Simulation summary

When P incorporated on the As sublattice (next to 3 Mo and 1 Nb) in MoNbAs3 (C2/m) (1 in 18) is calculated with BEEF-vdW, the density of states within about 0.4 eV of the Fermi level is 0.494 states/eV per atom. When Y5Bi4Se (I4/m) is calculated with DFT (r2SCAN), the density of states within about 0.4 eV of the Fermi level is 0.251 states/eV per atom. When ZrPd5Zn4 (P4/mmm) is calculated with DFT (r2SCAN), the density of states within about 0.4 eV of the Fermi level is 0.407 states/eV per atom. We ran hybrid DFT (HSE06) on LaIr4Ge6 (I-42m) and found that its density of states within about 0.4 eV of the Fermi level is 0.220 states/eV per atom. We ran r2SCAN+SOC on a neutral vacant W site in Nb4WC2N3 (P-6m2) (40-atom cell) and found that its density of states within about 0.4 eV of the Fermi level is 0.439 states/eV per atom. We ran DFT (r2SCAN) on Sc4BBr3Cl2 (P-1) and found that its density of states within about 0.4 eV of the Fermi level is 0.377 states/eV per atom. When Mn3Fe3Ge2 (P-6m2) is calculated with DFT (r2SCAN), the density of states within about 0.4 eV of the Fermi level is 0.724 states/eV per atom, the spin polarisation near the Fermi level is -34.11 % and the largest spin moment on one atom is 3.418 μB. When neutral H at an interstitial site in WPt6Ni (P4/mmm) (32-atom cell) is calculated with DFT (r2SCAN), the density of states within about 0.4 eV of the Fermi level is 0.742 states/eV per atom, the spin polarisation near the Fermi level is -27.94 %, the net spin moment of the cell is 5.297 μB and the largest spin moment on one atom is 0.995 μB.